Relaxed structures from a DFT study of the gas-phase silylation Ir(acac)(cod) + SiHCl3 → Ir(SiCl3)(cod) + Hacac; Hacac: acetylacetone (enol), acac: acetylacetonate, cod: 1,5-cyclooctadiene

They can include metastable forms and fragments. Learned potentials proposed many of the starting structures.

A free molecule (8 C, 3 Cl, 12 H, 1 Ir and 1 Si atoms, singlet), relaxed in ωB97X-D3(BJ):
25
pbc="F F F"
Ir -0.683 -0.875 -0.64
C 1.085 -0.779 0.474
H 1.489 -1.788 0.607
C 1.273 -0.182 -0.81
H 1.826 -0.771 -1.551
C 1.313 1.311 -1.075
H 2.301 1.726 -0.806
H 1.205 1.449 -2.163
C 0.19 2.086 -0.358
H -0.038 3.001 -0.925
H 0.52 2.422 0.636
C -1.082 1.266 -0.22
H -1.902 1.528 -0.898
C -1.405 0.502 0.902
H -2.46 0.242 1.046
C -0.521 0.319 2.119
H -0.593 1.204 2.777
H -0.929 -0.527 2.693
C 0.95 0.026 1.765
H 1.409 -0.54 2.59
H 1.527 0.959 1.685
Cl -2.81 -1.802 -1.429
Si -0.853 -2.86 -1.739
Cl -0.716 -3.192 -3.755
Cl -1.095 -4.723 -0.926

An intermediate (13 C, 3 Cl, 20 H, 1 Ir, 2 O and 1 Si atoms, singlet), relaxed in ωB97X-D3(BJ):
40
pbc="F F F"
Ir -0.477 -0.391 0.317
C 2.25 -0.319 -3.152
H 3.075 0.25 -2.698
H 2.514 -1.388 -3.099
H 2.129 -0.031 -4.204
C 0.992 -0.117 -2.345
O 1.147 -0.195 -1.09
C -0.222 0.134 -3.015
H -0.193 0.168 -4.103
C -1.438 0.447 -2.397
C -2.624 0.844 -3.237
H -3.374 0.039 -3.166
H -3.078 1.756 -2.823
H -2.359 1.002 -4.29
O -1.674 0.435 -1.142
C 0.42 1.687 0.914
H 0.499 2.154 -0.072
C -0.835 1.602 1.47
H -1.667 2.029 0.903
C -1.134 1.22 2.904
H -0.974 2.095 3.559
H -2.206 0.979 2.964
C -0.318 0.019 3.407
H -0.87 -0.464 4.228
H 0.636 0.348 3.843
C -0.036 -1.033 2.337
H -0.521 -1.996 2.507
C 1.133 -1.058 1.551
H 1.474 -2.038 1.197
C 2.227 -0.009 1.594
H 2.828 -0.135 0.684
H 2.896 -0.217 2.448
C 1.72 1.447 1.661
H 2.489 2.107 1.233
H 1.597 1.769 2.706
Cl 0.613 -3.372 -1.534
Si -0.93 -2.52 -0.445
H -1.836 -0.652 1.058
Cl -2.574 -2.656 -1.686
Cl -1.3 -3.942 1.015
